Crystal	Symmetry	Theory	Result
CrPtB	Cmcm	r2SCAN	absorptive part of the interband relative permittivity at 0.5 eV 92; absorptive part of the interband relative permittivity at 0.75 eV 66; absorptive part of the interband relative permittivity at 1 eV 65; absorptive part of the interband relative permittivity at 1.25 eV 50; absorptive part of the interband relative permittivity at 1.5 eV 39; absorptive part of the interband relative permittivity at 2 eV 25
La2RhZn3Ga4	P-4m2	r2SCAN	colour parameter L* 81; CIELAB a* -1; CIELAB yellow-blue coordinate b* 6; C* 6
ordered CaTe$_{0.5}$S$_{0.5}$	R$\bar{3}$m	r2SCAN+rVV10 shifted to the HSE06 gap	n(E ⊥ c) at 589 nm 2.47; RI at 589 nm (along c) 2.46
RbVCl6	C2/m	HSE06	computed band gap 1.76 eV
Y$_{2}$BC$_{2}$	I4/mmm	r2SCAN	C11 258 GPa; C12 70.5 GPa; C13 29.1 GPa; C33 321 GPa; C44 5.1 GPa; C66 112 GPa
Eu(CH3ON)2(HCO2)3	C2	r2SCAN	site-projected magnetic moment of Eu 5.99 μ_B
Cu$_{2}$BaTe$_{2}$	Pnma	r2SCAN+rVV10	modulus of rigidity 25.2 GPa; Young's modulus E 65.6 GPa; Poisson's ratio 0.30; crystal density 6.81 g cm⁻³; bulk modulus −V(∂P/∂V) 54.8 GPa; A$_{U}$ 0.20
BiCuO2	P63/mmc	r2SCAN	hole effective mass in the ab plane 2.7 m_0; c-axis hole mass m$_{h}$,c 0.89 m_0
YRhH3	Cmcm	r2SCAN	absorptive part of the interband relative permittivity at 0.5 eV 5.4; absorptive part of the interband relative permittivity at 0.75 eV 5.6; absorptive part of the interband relative permittivity at 1 eV 4.0; absorptive part of the interband relative permittivity at 1.25 eV 3.2; absorptive part of the interband relative permittivity at 1.5 eV 8.3; absorptive part of the interband relative permittivity at 2 eV 13
Rh3CoNa4O8	R-3m	r2SCAN with spin–orbit coupling	valence-band spin-splitting energy 0.00 meV; valence-band spin-splitting coefficient α 0.00 eV Å; conduction-band spin splitting 0.00 meV; conduction-band spin-splitting coefficient α 0.00 eV Å
AuHf$_{2}$	I4/mmm	r2SCAN	Re(ε) at 633 nm 3.5; dielectric loss factor ε″ at 633 nm wavelength 20
Ga$_{3}$Zn$_{4}$	Immm	r2SCAN	Zn–Ga nearest-neighbor distance 2.76 angstrom; shortest Zn–Zn bond length 2.77 angstrom; shortest Ga–Ga bond length 2.78 angstrom